First-principles data

| compound | space group | system | functional | remark | result |
|---|---|---|---|---|---|
| Fe2Pd8Sb | C2/m | - | DFT (PBEsol) | - | ΔE_f -0.19 eV/atom |
| NiB2SiO6 | R-3 | - | PBEsol+SOC | - | max. atomic spin moment m_s 1.604 μ_B; largest orbital moment magnitude on any atom 0.137 μ_B |
| Sb₄S₂SeTe₃ | Cm | - | rVV10 | - | ΔE_f -0.20 eV/atom |
| HfZrCN | P3m1 | neutral Zr-on-Hf antisite (ZrHf) (site 1 of 3), 36-atom supercell | HSE03 | - | N(E) within ~0.4 eV of E_F 0.199 states/eV per atom |
| Ba₂Pb₂Hf₃ZrO₁₂ | P4̄m2 | - | DFT (r2SCAN) | doubtful | hole effective mass (harmonic mean over directions) 1.617 m_e |
| Mn₄Co₈Zn₃In | Pm3̄m | - | DFT (r2SCAN) | doubtful | bulk modulus K 128 GPa |
| MoPt₃Cu₂ | P4/mmm | (101) face, 8.0 Å thick | EAM (force field) | - | surface energy 2.43 J m⁻² |
| ZrTaAlC | P6₃mc | (101̄0) face, 10.9 Å thick | hybrid DFT (HSE06) | - | N(E) within ~0.2 eV of E_F 0.467 states/eV per atom |
| TlGe₃SbTe₅ | Cm | - | DFT (LDA) | - | calculated largest energy gap near the Fermi level 0.392 eV; calculated highest occupied to lowest unoccupied eigenvalue gap 0.392 eV |
| Sc₅Ga₃ | C2/m | Lu substituting for Sc (LuSc) (site 3 of 4), 1 of 20 replaced | DFT (PBEsol) | - | N(E) within ~0.4 eV of E_F 0.970 states/eV per atom |
| ZnInGaSe₃Te | P1 | neutral interstitial Zn (Znᵢ), 35-atom supercell | hybrid DFT (HSE06) | - | calculated largest energy gap near the Fermi level 1.708 eV; calculated highest occupied to lowest unoccupied eigenvalue gap 0.000 eV |
| Y2Pt | Pnma | - | DFT (r2SCAN) | - | a 7.153 angstrom; unit cell dimension b 4.789 angstrom; cell parameter along the c axis 8.819 angstrom; density 8.199 g cm⁻³; average distance from each atom to its closest neighbor 2.835 angstrom; minimum distance between any two atoms 2.816 angstrom |